Q: What does PBEsol ΔSCF on r2SCAN+rVV10 geometries give for a C atom (in C13H17HfO; bonded to H, 2 C and Hf; one of 8 alike) of the adsorbed product of the step N-H* + Hf(MeCp)2Me(OMe) → N-Hf(MeCp)2(OMe)* + CH4 on β-Si3N4(0001) with 6.0 NH2 and 6.0 NH per nm² (coverage 0.67 per nm²) (remark: not checked against measurements; the product may have lower forms)?
A: The core-level C 1s binding-energy shift (relative to C bonded to H, 2 C and Hf in gaseous Hf(MeCp)2Me(OMe), a mean over 4 such atoms) is -1.05 eV.

Task: estimate the PBEsol ΔSCF on r2SCAN+rVV10 geometries result for a C atom (bonded to 3 H and C; one of 8 alike) of intact adsorbed Ti(OiPr)4 on adsorbate-free Mo(110) (adsorbed at a surface density of 0.65 × 10¹⁴ per cm²) (remark: not checked against measurements).
Answer: core-level C 1s binding-energy shift (relative to C bonded to 3 H and C in gaseous Ti(OiPr)4, after adding the adsorbate-free surface's work function) -0.27 eV

Q: What does PBEsol ΔSCF on r2SCAN+rVV10 geometries give for a C atom (bonded to 2 C and Si) of intact adsorbed SiPh(OMe)3 on amorphous Al2O3 surface with OH at an areal density of 7.2 nm⁻² (adsorbed at a surface density of 0.45 × 10¹⁴ per cm²) (remark: not checked against measurements; one small patch, and a learned potential made the glass; the surface is metastable, as it has a lower form)?
A: The core-level C 1s binding-energy shift (relative to C bonded to 2 C and Si in gaseous SiPh(OMe)3) is 0.13 eV.

Q: What does PBEsol ΔSCF on r2SCAN+rVV10 geometries give for a C atom (in C10H10Ni; bonded to H, 2 C and Ni; one of 8 alike) of reacted NiCp2 (inserted into a surface Si-Si bond) on Si(100)-(2×1):H,OH with one of each on every dimer and all OH along the same edge of the row (adsorbed at a surface density of 0.85 × 10¹⁴ per cm²) (remark: not checked against measurements; the surface is metastable, as it has a lower form; other products may be lower)?
A: The ΔE_B(C 1s) relative to C bound to 4 H in CH4(g) is -1.66 eV.

Task: estimate the HSE06 ΔSCF on r2SCAN+rVV10 geometries result for a C atom (bonded to 3 H and C; one of 4 alike) of intact adsorbed SiH2(NEt2)2 on amorphous InGaZnO4 surface with OH at an areal density of 6.9 nm⁻² (adsorbed at a surface density of 0.43 × 10¹⁴ per cm²) (remark: not checked against measurements; one small patch, and a learned potential made the glass; the surface is metastable, as it has a lower form; at best metastable, as a reacted form is lower; a bond of the surface opens).
Answer: shift in C 1s core-electron binding energy from that of C bonded to 3 H and C in gas-phase SiH2(NEt2)2 -0.73 eV

Q: What does RPBE ΔSCF on r2SCAN+rVV10 geometries give for a C atom (bonded to 2 H and C, and to 3 Cu of the surface) of intact adsorbed C2H5 on adsorbate-free Cu(111) (adsorbed at a surface density of 1.14 × 10¹⁴ per cm²) (remark: not checked against measurements)?
A: The E_B(C 1s) + Φ(adsorbate-free surface) − E_B(C 1s of C bonded to 4 H in gas-phase CH4) is -2.46 eV.

Q: What does HSE06 ΔSCF on r2SCAN+rVV10 geometries give for a C atom (in CH3AlCl; bonded to 3 H and Al) of reacted AlMe2Cl (split into CH3AlCl (on Cu and O) and CH3O (with O from the slab, with no bond to the surface)) on clean (111)-oriented Cu2O surface (adsorbed at a surface density of 0.81 × 10¹⁴ per cm²) (remark: not checked against measurements; another termination may be more stable; the surface is metastable, as it has a lower form; other products may be lower)?
A: The C 1s photoelectron binding-energy shift ΔE_b, taking C bonded to 3 H and Al in gaseous AlCl(CH3)2 as zero is -0.80 eV.

Task: estimate the RPBE ΔSCF on r2SCAN+rVV10 geometries result for a C atom (bonded to 3 H and N; C-N 1.46 Å) of intact adsorbed Hf(NEtMe)4 on Ru(0001)-(2×2) with 0.25 ML of O in hcp sites (adsorbed at a surface density of 0.57 × 10¹⁴ per cm²) (remark: not checked against measurements; the hole is probably overscreened in this small cell; a charge-transfer final state, so the main line may lie higher).
Answer: core-level C 1s binding-energy shift (relative to C bonded to 3 H and N in gaseous Hf(NEtMe)4, a mean over 4 such atoms, after adding the adsorbate-free surface's work function) 0.65 eV

Q: What does r2SCAN ΔSCF on r2SCAN+rVV10 geometries give for a C atom (bonded to 3 H and C; one of 3 alike) of intact adsorbed dicobalt hexacarbonyl tert-butylacetylene on pristine monoclinic ZrO2(-111) (adsorbed at a surface density of 0.75 × 10¹⁴ per cm²) (remark: not checked against measurements; at best metastable, as a reacted form is lower)?
A: The core-level C 1s binding-energy shift (relative to C bonded to 3 H and C in gaseous CCTBA) is -1.12 eV, the initial-state part of the C 1s shift (relative to C bonded to 3 H and C in gaseous CCTBA) is -0.39 eV and the final-state (screening) part of the C 1s shift (relative to C bonded to 3 H and C in gaseous CCTBA) is -0.73 eV.

Q: What does r2SCAN ΔSCF on r2SCAN+rVV10 geometries give for a C atom (in C2H5; bonded to 2 H and C, and to Ge of the surface) of reacted GaEt3 (split into C4H10ClGa (with Cl from the slab, on Cl) and C2H5 (on Ge)) on Cl/Si0.5Ge0.5(100)-(2×1) with two Cl per dimer, one on each atom (adsorbed at a surface density of 0.82 × 10¹⁴ per cm²) (remark: not checked against measurements; one random arrangement of the alloy; other products may be lower)?
A: The core-level C 1s binding-energy shift relative to C bonded to 2 H, C and Ga in gaseous GaEt3 is -0.02 eV, the initial-state component of the C 1s BE shift referenced to C with 2 H, C and Ga neighbors in gaseous Ga(C2H5)3 is 1.93 eV and the final-state (screening) part of the C 1s shift (relative to C bonded to 2 H, C and Ga in gaseous GaEt3) is -1.95 eV.

Q: What does r2SCAN ΔSCF on HSE06 geometries give for a C atom (bonded to 4 Si at 1.85 to 1.94 Å; 2.9 Å from the defect's centre; 0.7 Å into the 4H-SiC from the interface) at an O vacancy (charge 0; 2.2 Å into the amorphous SiO2 from the interface) in a stack of SiO2/4H-SiC(11-20) (remark: atoms' shifts narrowly missed their lab check; one small model of the interface)?
A: The ΔBE (C 1s, same atom, with defect minus without) is -0.02 eV.

Q: What does PBEsol ΔSCF on r2SCAN+rVV10 geometries give for a C atom (bonded to H, O and 2 C) of intact adsorbed AlMe2(OiPr) on adsorbate-free Al(111) (adsorbed at a surface density of 0.91 × 10¹⁴ per cm²) (remark: not checked against measurements)?
A: The core-level C 1s binding-energy shift (relative to C bonded to H, O and 2 C in gaseous AlMe2(OiPr), after adding the adsorbate-free surface's work function) is -1.12 eV.

Q: What does PBEsol ΔSCF on r2SCAN+rVV10 geometries give for a C atom (bonded to H, N and 2 C; one of 2 alike) of intact adsorbed SiH3(NiPr2) on clean (10-10)-oriented GaN surface (adsorbed at a surface density of 1.01 × 10¹⁴ per cm²) (remark: not checked against measurements; at best metastable, as a reacted form is lower)?
A: The core-level C 1s binding-energy shift (relative to C bonded to H, N and 2 C in gaseous SiH3(NiPr2)) is -0.10 eV.

Q: What does PBEsol ΔSCF on r2SCAN geometries give for C on O's site next to Ga on Hf's site in HfZrO4 (Pc) (polar orthorhombic phase, Hf and Zr in alternate (001) planes, charge +1, on the O site with 2 Hf at 2.12 to 2.24 Å and 2 Zr at 2.15 to 2.26 Å, atom: C with 2 O at 1.46 to 1.50 Å, 1 Ga at 1.93 Å and 2 Zr at 2.36 to 2.79 Å, part of the defect) (remark: such values missed their lab check)?
A: The C 1s BE shift referenced to the carbon-on-oxygen defect with charge -2 is 5.42 eV.

Task: estimate the r2SCAN ΔSCF result for the chlorine–magnesium complex (ClC–MgSi) in 4H-silicon carbide (4H polytype, charge +1, on the C site with 4 Si at 1.89 Å and the Si site with 4 C at 1.89 to 1.90 Å, atom: C with 3 Si at 1.81 to 1.83 Å and 1 Mg at 2.01 Å, 2.0 Å from the defect) (remark: such values missed their lab check).
Answer: C 1s BE shift referenced to the same crystallographic site in the pristine host -0.91 eV, C 1s core-level shift with respect to the site-averaged pristine bulk value -0.88 eV, initial-state C 1s binding-energy shift with respect to the corresponding site in the pristine crystal -0.90 eV and core-hole screening component of the carbon 1s XPS chemical shift vs. the same crystallographic site in the defect-free crystal -0.01 eV

Q: What does HSE06 ΔSCF on r2SCAN+rVV10 geometries give for a C atom (in C5H15N2Sn; bonded to 3 H and N; one of 4 alike) of the adsorbed product of the step O-H* + SnMe(NMe2)3 → O-SnMe(NMe2)2* + HNMe2 on hydroxylated wurtzite ZnO(0001), with 5.6 bridging OH per nm² (coverage 0.92 per nm²) (remark: not checked against measurements; the slab has an unscreened polarization field; the product may have lower forms)?
A: The core-level C 1s binding-energy shift (relative to C bonded to 3 H and N in gaseous SnMe(NMe2)3) is -1.93 eV.

Task: estimate the PBEsol ΔSCF on r2SCAN+rVV10 geometries result for a C atom (bonded to 3 H and C; one of 4 alike) of intact adsorbed SiH3(NiPr2) on clean, distorted cubic TaN(100) surface (adsorbed at a surface density of 0.65 × 10¹⁴ per cm²) (remark: not checked against measurements; the thin slab distorts; the surface is metastable, as it has a lower form; the slab is probably too thin, so it may be 0.4 eV off; at best metastable, as a reacted form is lower; the hole is probably overscreened in this small cell).
Answer: work-function-corrected C 1s BE shift (adsorbate-free surface Φ added) relative to C bonded to 3 H and C in gas-phase SiH3(NiPr2) -1.35 eV

Task: estimate the HSE06 ΔSCF on r2SCAN+rVV10 geometries result for a C atom (bonded to 2 H, C and Al, and to Hf of the surface) of intact adsorbed AlEt3 on pristine monoclinic HfO2(001) (adsorbed at a surface density of 0.95 × 10¹⁴ per cm²) (remark: not checked against measurements; the surface is metastable, as it has a lower form; at best metastable, as a reacted form is lower).
Answer: C 1s binding energy minus that of C with bonds to 2 H, C and Al in triethylaluminium vapour 0.01 eV

Q: What does r2SCAN ΔSCF on r2SCAN+rVV10 geometries give for a C atom (bonded to H, 2 C and Co; one of 5 alike) of intact adsorbed CoCp(CO)2 on clean anatase TiO2(101) (adsorbed at a surface density of 0.86 × 10¹⁴ per cm²) (remark: not checked against measurements)?
A: The core-level C 1s binding-energy shift (relative to C bonded to H, 2 C and Co in gaseous CoCp(CO)2) is -0.42 eV, the initial-state part of the C 1s shift (relative to C bonded to H, 2 C and Co in gaseous CoCp(CO)2) is 0.67 eV and the final-state (screening) part of the C 1s shift (relative to C bonded to H, 2 C and Co in gaseous CoCp(CO)2) is -1.09 eV.

Task: estimate the PBEsol ΔSCF on r2SCAN+rVV10 geometries result for a C atom (in CH2O; bonded to 2 H and O, and to Co of the surface) of the adsorbed product of the step OMe* → H2C=O* + H* (earlier: OMe is adsorbed alone) on bare Co(0001) (coverage 1.19 per nm²) (remark: not checked against measurements; the product may have lower forms).
Answer: core-level C 1s binding-energy shift (relative to C bonded to 3 H and O in gaseous MeOH, after adding the adsorbate-free surface's work function) -2.69 eV

Q: What does r2SCAN ΔSCF give for the magnesium–magnesium complex (MgC–MgC) in cubic diamond (carbon) (charge -2, atom: C with 3 C at 1.48 to 1.59 Å and 2 Mg at 1.82 to 2.28 Å, 1.8 Å from the defect) (remark: such values missed their lab check; one k-point can split like atoms by about 0.3 eV)?
A: The ΔE_B(C 1s) relative to the perfect crystal is -3.71 eV, the initial-state contribution to the C 1s core-level shift relative to the perfect crystal is -3.78 eV and the screening contribution to the C 1s binding-energy shift with respect to the pristine crystal is 0.07 eV.

Q: What does r2SCAN ΔSCF on r2SCAN+rVV10 geometries give for a C atom (bonded to 3 H and N; one of 6 alike) of intact adsorbed HfCp(NMe2)3 on clean C54 TiSi2(001) surface (adsorbed at a surface density of 0.64 × 10¹⁴ per cm²) (remark: not checked against measurements; the thin slab distorts; the surface is metastable, as it has a lower form; partly dissociated, with a bond stretched by over 18%; at best metastable, as a reacted form is lower)?
A: The work-function-corrected C 1s BE shift (adsorbate-free surface Φ added) relative to C coordinated to 3 H and one N in tris(dimethylamino)cyclopentadienylhafnium vapor is -1.29 eV, the initial-state part of the C 1s shift (relative to C bonded to 3 H and N in gaseous HfCp(NMe2)3, after adding the adsorbate-free surface's work function) is 0.75 eV and the final-state (screening) part of the C 1s shift (relative to C bonded to 3 H and N in gaseous HfCp(NMe2)3, after adding the adsorbate-free surface's work function) is -2.04 eV.

Task: estimate the r2SCAN ΔSCF on r2SCAN+rVV10 geometries result for a C atom (in C2CoNO3; bonded to O and Co; one of 2 alike) of the adsorbed product of the step Co(CO)3(NO) → Co(CO)2(NO)* + CO on (101) surface of α-cristobalite SiO2 with a single-silanol density of 4.9 nm⁻² (adsorbed at a surface density of 0.61 × 10¹⁴ per cm²) (remark: not checked against measurements; the product may have lower forms).
Answer: change in carbon 1s binding energy from that of carbon bonded to oxygen and cobalt in Co(CO)3(NO) vapor -1.10 eV, initial-state C 1s core-level shift vs. C bonded to O and Co in gas-phase Co(CO)3(NO) -0.46 eV and final-state effect on the C 1s CLS relative to gaseous Co(CO)3(NO) (C bonded to O and Co) -0.64 eV

Q: What does r2SCAN ΔSCF on r2SCAN+rVV10 geometries give for a C atom (bonded to 3 H and N; one of 4 alike) of intact adsorbed Hf(NEtMe)4 on adsorbate-free W(110) (adsorbed at a surface density of 0.67 × 10¹⁴ per cm²) (remark: not checked against measurements)?
A: The core-level C 1s binding-energy shift (relative to C bonded to 3 H and N in gaseous Hf(NEtMe)4, a mean over 4 such atoms, after adding the adsorbate-free surface's work function) is -0.41 eV, the initial-state part of the C 1s shift (relative to C bonded to 3 H and N in gaseous Hf(NEtMe)4, a mean over 4 such atoms, after adding the adsorbate-free surface's work function) is 1.89 eV and the final-state (screening) part of the C 1s shift (relative to C bonded to 3 H and N in gaseous Hf(NEtMe)4, a mean over 4 such atoms, after adding the adsorbate-free surface's work function) is -2.30 eV.

Q: What does RPBE ΔSCF on r2SCAN+rVV10 geometries give for a C atom (in C4H10AlO; bonded to 3 H and C; one of 2 alike) of the adsorbed product of the step AlMe2(OiPr) → AlMe(OiPr)* + Me* on adsorbate-free Ir(111) (adsorbed at a surface density of 0.98 × 10¹⁴ per cm²) (remark: not checked against measurements; the product may have lower forms)?
A: The core-level C 1s binding-energy shift (relative to C bonded to 3 H and C in gaseous AlMe2(OiPr), after adding the adsorbate-free surface's work function) is -0.66 eV.

Task: estimate the HSE06 ΔSCF on r2SCAN+rVV10 geometries result for a C atom (bonded to 3 H and C; C-C 1.47 Å) of intact adsorbed acetylacetone (enol) on AlN(0001), with three F for every four top Al atoms (coverage 1.00 per nm²) (remark: not checked against measurements; the slab has an unscreened polarization field; a bond of the surface opens).
Answer: C 1s BE shift from Hacac vapor (reference atom: C bonded to 3 H and C, heavy-neighbor distance 1.50 Å) -0.28 eV

Q: What does HSE06 ΔSCF on r2SCAN geometries give for the carbon–vacancy complex (CN–VN) in sinoite (disilicon dinitride oxide) (charge +2, atom: C with 3 Si at 1.70 to 1.81 Å, part of the defect) (remark: such values missed their lab check)?
A: The C 1s BE shift referenced to the carbon-on-nitrogen defect with charge -1 is 3.12 eV.

Task: estimate the RPBE ΔSCF on r2SCAN+rVV10 geometries result for a C atom (bonded to O and 2 C) of intact adsorbed phenol on clean (110)-oriented RuAl surface (adsorbed at a surface density of 1.00 × 10¹⁴ per cm²) (remark: not checked against measurements).
Answer: core-level C 1s binding-energy shift (relative to C bonded to O and 2 C in gaseous phenol, after adding the adsorbate-free surface's work function) -1.58 eV

Task: estimate the r2SCAN ΔSCF on r2SCAN+rVV10 geometries result for a C atom (bonded to 3 H and N; C-N 1.46 Å; one of 5 alike) of intact adsorbed HfCp(NMe2)3 on bare (111) surface of cubic bixbyite In2O3 (adsorbed at a surface density of 0.56 × 10¹⁴ per cm²) (remark: not checked against measurements; at best metastable, as a reacted form is lower).
Answer: shift in C 1s core-electron binding energy (CEBE) from C coordinated to 3 H and one N in an isolated HfCp(NMe2)3 molecule 0.31 eV, initial-state contribution to the C 1s core-level shift relative to C bonded to 3 H and N in gas-phase HfCp(NMe2)3 1.48 eV and C 1s final-state shift with respect to C bonded to 3 H and N in the free HfCp(NMe2)3 molecule -1.17 eV

Task: estimate the r2SCAN ΔSCF on r2SCAN+rVV10 geometries result for a C atom (in C9H15Pt; bonded to 3 C and Pt) of the adsorbed product of the step Pt(MeCp)Me3 → C9H15Pt* + H* (Pt(MeCp)Me3 dissociates at a C-H bond of the ring's methyl) on adsorbate-free Pt(111) (adsorbed at a surface density of 0.94 × 10¹⁴ per cm²) (remark: not checked against measurements; the program warned about the relaxation's electronic state; the product may have lower forms).
Answer: core-level C 1s binding-energy shift (relative to C bonded to 3 C and Pt in gaseous Pt(MeCp)Me3, after adding the adsorbate-free surface's work function) -0.15 eV, initial-state part of the C 1s shift (relative to C bonded to 3 C and Pt in gaseous Pt(MeCp)Me3, after adding the adsorbate-free surface's work function) 2.50 eV and final-state (screening) part of the C 1s shift (relative to C bonded to 3 C and Pt in gaseous Pt(MeCp)Me3, after adding the adsorbate-free surface's work function) -2.65 eV